First-principles data

## SrInRhO4 [P2/c]
r2SCAN results
formation energy: -1.88 eV per atom

## CaNi2Si2 [I4/mmm, tetragonal]
r2SCAN results
formation energy: -0.65 eV per atom

## K9Co7O16 [P2, monoclinic]
r2SCAN+U results
formation energy: -1.37 eV per atom

## Cr2Ge [I4/mcm]
r2SCAN results
formation energy: 0.09 eV per atom